{"compound": "Ca2Mg2Bi3", "space_group": "C2/m", "method": "r²SCAN+rVV10", "electron DOS effective mass [m_e]": 0.33, "effective conduction band density of states (300 K) [cm^-3]": 4.9e+18, "energy of the next conduction band above the lowest one [eV]": 0.66, "hole effective mass [m_e]": 0.34, "mdh* [m_e]": 0.88, "valence-band effective DOS at 300 K [cm^-3]": 2.1e+19}
{"compound": "La4N2Se3", "space_group": "C2/c", "method": "r²SCAN+rVV10", "electron DOS effective mass [m_e]": 2.1, "effective conduction band density of states (300 K) [cm^-3]": 7.5e+19, "energy of the next conduction band above the lowest one [eV]": 0.38, "hole effective mass [m_e]": 1.7, "mdh* [m_e]": 4.7, "valence-band effective DOS at 300 K [cm^-3]": 2.6e+20}